DFT results

[r2SCAN-D4//ωB97X-D3(BJ)] product complex of the gas-phase protolysis Ti(N(CH3)2)3Cp + HI → Ti(N(CH3)2)3I + CpH, spin singlet (remark: not checked against measurements): enthalpy relative to the separated reactants at 298 K = -68.2 kJ mol⁻¹
[HISS] an As vacancy with added O near the interface of Al2O3 on As-terminated In0.5Ga0.5As(001), 1.1 Å into the In0.5Ga0.5As from interface 1, the upper As-terminated (001) face of In0.5Ga0.5As against Al2O3 (remark: one site in one model; shallow levels aren't counted; includes a wider rearrangement of the stack): energetically favoured charge state with E_F at the top of the In0.5Ga0.5As valence band = 1 e, equilibrium charge state with E_F at the conduction band edge of In0.5Ga0.5As = -1 e
[transition-state theory with Eckart tunneling on r2SCAN-D4//ωB97X-D3(BJ)] homogeneous gas-phase ligand metathesis Nb(CH3O)5 + SiH3N(CH3)2 → Nb(N(CH3)2)(CH3O)4 + SiH3OCH3 (remark: not checked against measurements; overstated, as the saddle lies below the reactants): log₁₀[k_∞(100 °C)/(cm³ molec⁻¹ s⁻¹)] = -16.9, log₁₀[k_∞(200 °C)/(cm³ molec⁻¹ s⁻¹)] = -16.8, log₁₀[k_∞(300 °C)/(cm³ molec⁻¹ s⁻¹)] = -16.8, log₁₀[k_∞(400 °C)/(cm³ molec⁻¹ s⁻¹)] = -16.7
[RPBE//r2SCAN+rVV10] NH-terminated TiN(111) with NH at every N site of the next layer, reaction N-H* + SiH3(NiPr2) → N-SiH3* + HNiPr2 (first ligand exchange), lateral cell area of 0.93 nm² (remark: r2SCAN+rVV10 missed its lab check on barriers): energy barrier measured from the adsorbed state = 2.11 eV, transition-state energy relative to the separated reactants = 2.64 eV, reverse barrier from the adsorbed products = 2.58 eV, energetic span of the reaction path, desorption included (largest rise from any state to a later one) = 2.64 eV